When the gas-phase reaction TaCl4(dmp) → TaCl4 + dmp (dmp: 3-dimethylaminopropyl) is calculated with CCSD(T)//PBE0-D3(BJ) (remark: not checked against measurements), the enthalpy of bond dissociation at 298 K is 319.1 kJ/mol.